{"formula": "junction between AlGaAs (Al fraction 0.9375) and InAlP (In fraction 0.5) (substrate: Al0.875Ga0.125As(001))", "xc": "HSE06 + spin-orbit coupling", "CBO (In0.5Al0.5P relative to Al0.9375Ga0.0625As) [eV]": 0.026}
{"formula": "MoO2", "sg": "P-421m", "xc": "r2SCAN meta-GGA", "Mo–O nearest-neighbor distance [angstrom]": 1.93}
{"formula": "rhombohedral barium titanium oxide", "case": "Co-for-Ti substitution", "xc": "r2SCAN with HSE06 band edges", "ZPL (h⁺ capture at q = -2) [eV]": 2.08, "Franck-Condon shift d_FC for capture of a hole by a center of charge -2 [eV]": 0.72, "average phonon energy for hole capture in charge state -2 [meV]": 64, "S (Huang–Rhys, lower bound) for h⁺ capture at q = -2": 11.2, "classical barrier for nonradiative hole capture in charge state -2 [eV]": 0.64, "emission peak energy for radiative hole capture in charge state -2 [eV]": 1.36}
{"formula": "SrPtBi", "sg": "I41md", "xc": "r2SCAN+rVV10", "zz component of the Pt electric-field-gradient tensor in its principal axis system [×10²¹ V/m²]": 24.9, "EFG asymmetry parameter η at the Pt site": 0.00}